First-principles data

Task: estimate the HSE result for Ag2CaGeS4 [I-42m, #121].
Answer: formation energy -0.77 eV per atom

Q: What does GGA-PBEsol give for Ge2MoTe4 [C2/m, #12]?
A: The formation energy is 0.04 eV per atom.

Task: estimate the SevenNet-0 (machine-learned potential) result for Hf2SnS5Te [P3m1, #156] (remark: doubtful: it includes the strain energy of another functional's geometry).
Answer: formation energy -0.92 eV per atom

Task: estimate the rev-vdW-DF2 result for ReMoSe4 [Cmm2].
Answer: formation energy -0.40 eV per atom

Q: What does GGA-PBEsol give for Ag4Bi [C2/m]?
A: The formation energy is 0.06 eV per atom.

Q: What does r2SCAN+rVV10 give for Ti2Re2S3Te5 [P3m1]?
A: The formation energy is -0.46 eV per atom.

Q: What does GGA-PBEsol give for Al4In2YTb [P4/mmm, #123]?
A: The formation energy is -0.43 eV per atom.

Q: What does r²SCAN give for NiRuFe8 [P3m1, #156]?
A: The formation energy is 0.16 eV per atom.

Task: estimate the PET-OMat-S (machine-learned potential) result for SnAg4Eu [F-43m, #216].
Answer: formation energy -0.28 eV per atom

Q: What does DFT-LDA give for PtCo3N [P-4m2, #115] (remark: not the ground state; doubtful: it includes the strain energy of another functional's geometry)?
A: The formation energy is -0.11 eV per atom.

Task: estimate the r²SCAN result for CSi3 [P-4m2, #115].
Answer: formation energy 0.23 eV per atom

Task: estimate the SevenNet-0 (machine-learned potential) result for CdCu2SiS2Te2 [C2, #5].
Answer: formation energy -0.34 eV per atom

Q: What does GAM give for SnCrSrCaO6 [F-43m, #216]?
A: The formation energy is -1.88 eV per atom.

Q: What does BEEF-vdW give for ZnPtCoO4 [Imma, #74] (remark: doubtful: it includes the strain energy of another functional's geometry)?
A: The formation energy is -0.84 eV per atom.

Task: estimate the mBEEF result for ZnGaCuPt [F-43m, #216].
Answer: formation energy -0.42 eV per atom

Task: estimate the HSE result for Ru6Ir [R-3m, #166].
Answer: formation energy 0.10 eV per atom